{"formula": "FeSi-type RuGe", "xc": "DFT (PBEsol)", "formation energy [eV atom⁻¹]": -0.3}
{"formula": "vanadium titanium silicide VTi3Si8", "sg": "Pmm2", "xc": "SCAN", "remark": "doubtful: it includes the strain energy of another functional's geometry", "formation energy [eV atom⁻¹]": -0.4}
{"formula": "Sr2CP2Cl2", "sg": "C2/m", "xc": "PW91", "lowest zone-center optical phonon frequency (negative if imaginary) [cm⁻¹]": 46.12}
{"formula": "WCoCuAl", "sg": "P4mm", "case": "-1% uniaxial strain along [100]", "xc": "DFT (PBEsol)", "mean atomic volume [Å3/atom]": 13}
{"formula": "ordered W0.5Mo0.5S2", "case": "2D sheet", "xc": "DFT (r2SCAN)", "EA [eV]": 4.2}
{"formula": "potassium niobium oxide KNbO3", "sg": "Pm-3m", "xc": "DFT (PBE)", "polycrystalline Poisson's ratio ν (Hill average)": 0.232, "vL (polycrystal) [km s⁻¹]": 8.453, "transverse acoustic velocity vT in polycrystalline form [km s⁻¹]": 4.991, "elastic Debye temperature θD [K]": 699.4}
{"formula": "potassium iron cobalt selenide K2FeCoSe4", "sg": "C2", "case": "+2.4% biaxial strain in the (001) plane", "xc": "DFT (PBE)", "first-shell Se bond distance (max.) [Å]": 2.336, "strain along the (001) plane normal [%]": -0.807}
{"formula": "ordered Hf0.75Ti0.25N", "sg": "R-3m", "xc": "PET-MAD-S 1.6 (machine-learned potential)", "mean atomic volume [Å3/atom]": 11}
{"formula": "HfZrS4", "case": "sheet, +2% biaxial strain in its plane", "xc": "DFT (PBEsol)", "EA [eV]": 5.2}
{"formula": "silver titanium fluoride Ag5Ti2F13", "sg": "C2/m", "case": "+1.5% biaxial strain in the (001) plane, other dimensions held", "xc": "DFT (PBE)", "remark": "doubtful", "reciprocal of the direction-averaged inverse hole effective mass [m0]": 5.188}
{"formula": "Zn5CdSeTe5", "sg": "P3m1", "xc": "DFT (PBEsol)", "mean atomic volume [Å3/atom]": 28}
{"formula": "strontium zirconium titanium oxide Sr2ZrTiO6", "sg": "P4mm", "xc": "SevenNet-0 (machine-learned potential)", "mean atomic volume [Å3/atom]": 14}